Simulation summary

| Crystal | System | Theory | Remark | QCC C_Q for In-115 [MHz] |
|---|---|---|---|---|
| low-density a-InGaZnO4 model with ρ = 4.75 g·cm⁻³ | In atom (bonded to 5 O at 2.03 to 2.31 Å), defect-free, melt-quenched sample 7 | r2SCAN with semicore states | such values missed their lab check, which had only other elements; a learned potential made the glass | -436 |